Calculated properties

non-crystalline InGaZnO4 formed by cooling at 3 kelvin per picosecond, H on metal at an O vacancy holding one H (charge +1)
functional: r2SCAN
remark: such values missed their lab check, which had only other elements; a learned potential made the glass; some sites include a lasting rearrangement of the glass
unsigned quadrupolar coupling C_Q of the ²H nucleus, average of 24 sites: 0.057 MHz
smallest ²H NMR quadrupolar coupling magnitude C_Q in a set of 24 sites: 0.028 MHz
maximum magnitude of the ²H quadrupolar coupling constant C_Q over 24 sites: 0.100 MHz
variability (1 SD) in the magnitude of the ²H QCC (C_Q) across 24 sites: 0.018 MHz

amorphous In-Zn mixed oxide with a molar In-to-Zn ratio of 2:1, hydroxyl's H at interstitial H (charge -1; with two electrons trapped on metals)
functional: LAK on r2SCAN geometries
remark: such values missed their lab check, which had only other elements; a learned potential made the glass; most sites may ionize in a larger cell; some sites aren't minima in HSE06; most sites include a lasting rearrangement of the glass; most sites are probably less stable than at charge +1
unsigned quadrupolar coupling C_Q of the ²H nucleus, average of 33 sites: 0.247 MHz
smallest ²H NMR quadrupolar coupling magnitude C_Q in a set of 33 sites: 0.194 MHz
maximum magnitude of the ²H quadrupolar coupling constant C_Q over 33 sites: 0.307 MHz
variability (1 SD) in the magnitude of the ²H QCC (C_Q) across 33 sites: 0.028 MHz
mean magnitude of the nuclear quadrupole coupling constant C_Q of ²H over the 6 sites whose O is bonded to 2 In: 0.249 MHz
absolute ²H quadrupole coupling constant C_Q, averaged over the 7 sites where the attached O is coordinated by 2 In and 1 Zn: 0.246 MHz

amorphous In-Ga-Zn-O (In:Ga:Zn = 4:1:1), H on metal at an O vacancy holding two H (charge +2)
functional: LAK on r2SCAN geometries
remark: such values missed their lab check, which had only other elements; a learned potential made the glass; some sites aren't minima in HSE06; some sites include a lasting rearrangement of the glass
unsigned quadrupolar coupling C_Q of the ²H nucleus, average of 7 sites: 0.031 MHz
smallest ²H NMR quadrupolar coupling magnitude C_Q in a set of 7 sites: 0.018 MHz
maximum magnitude of the ²H quadrupolar coupling constant C_Q over 7 sites: 0.052 MHz
variability (1 SD) in the magnitude of the ²H QCC (C_Q) across 7 sites: 0.011 MHz
average of abs(C_Q) for hydrogen-2 over the 3 sites where it is bound to 2 In: 0.035 MHz
average of abs(C_Q) for hydrogen-2 over the 3 sites where it is bound to 3 In: 0.030 MHz